DFT results

HSE06 run on ordered Sc₂Hf₀.₅Ti₀.₅In₃ in I4/mmm, No. 139, biaxially strained by +1.5% in the (001) plane finished: magnetic moment = 0.07 Bohr magnetons per atom
revTPSS run on NaFe₂BiO₆ in R3, No. 146 finished: magnetic moment = 0.72 Bohr magnetons per atom
HSE12s run on PrInSe₂ in Amm2, No. 38 finished: magnetic moment = 0.51 Bohr magnetons per atom
rSCAN run on L21 TiFe₂Al finished: magnetic moment = 0.24 Bohr magnetons per atom [experimental value: TiFe2Al (phase not stated): saturation moment per atom 0.0275 μB (4.2 K)]
PBEsol run on GdCuMnGe₂ in I4̄m2, No. 119, biaxially strained by -2.4% in the (100) plane finished: magnetic moment = 2.02 Bohr magnetons per atom
HSE06 run on Eu2Fe4AsP3 in Amm2, on the lattice of Eu2Pd4AsP3 finished: magnetic moment = 2.58 Bohr magnetons per atom
LDA run on MgMnGe in P4/nmm finished: magnetic moment = 0.96 Bohr magnetons per atom
HSE06 run on NiO₂F₂ in P1̄, No. 2, lattice parameters set to PdO₂F₂ values finished: magnetic moment = 0.00 Bohr magnetons per atom